First-principles data

When one impact of a neutral 8 eV He atom on bare W(100) (incident along the normal, on a line that passes 0.81 Å from W at the top and 1.67 Å from W 1.5 Å below the top, slab at 0 K, depths below the host's highest atom, negative above it) is calculated with r2SCAN molecular dynamics (remark: one trajectory, not a mean), the distance from the projectile to its nearest atom (at 19.3 fs) is 1.89 Å, the distance from the projectile to its nearest atom (at 23.1 fs) is 2.26 Å, the distance from the projectile to its nearest atom (at 30.5 fs) is 2.01 Å, the distance from the projectile to its nearest atom (at 37.5 fs) is 2.35 Å, the distance from the projectile to its nearest atom (at 44.3 fs) is 3.25 Å and the distance from the projectile to its nearest atom (at 51.1 fs) is 3.78 Å. We ran r2SCAN+rVV10 on the reaction O-AlMe2* + O3 → O-AlMe(CH2-OOOH)* (oxidant's insertion; following O-H* + AlMe3 → O-AlMe2* + CH4; the grafted Al is bonded to one O and one OH of the surface) on α-cristobalite SiO2(101) with 4.9 single silanols per nm² (1.63 nm² cell) and found that its length of the new C-O bond in the product is 1.46 Å and its length of the new H-O bond in the product is 0.98 Å. When a pair made of fluorine replacing oxygen and fluorine replacing oxygen in monoclinic HfO<sub>2</sub> (charge -1, spin 1/2, on the O site with 3 Hf at a mean 2.08 Å and the O site with 3 Hf at a mean 2.08 Å, about C1 symmetry, nucleus: O with 4 Hf at 2.13 to 2.19 Å, 2.18 Å from the atom with the most spin) is calculated with DD-PBE0 on HSE06 geometries, the isotropic ¹⁷O hyperfine coupling a is -6.00 MHz, the axial ¹⁷O hyperfine coupling b (A∥ = a + 2b) is -6.10 MHz and the net spin on the atom (in its Voronoi cell) is 0.087 electrons. We ran r2SCAN+rVV10//rev-vdW-DF2 on the reaction Ru(EtCp)(dmpd)* → Ru(dmpd)* + (EtCp)* on Ru(0001) (dmpd: 2,4-dimethylpentadienyl) (remark: this method puts whole depositions too far uphill; an adsorbed state has a lower form, perhaps behind a barrier) and found that its reaction energy (each species adsorbed separately) is -2.73 eV.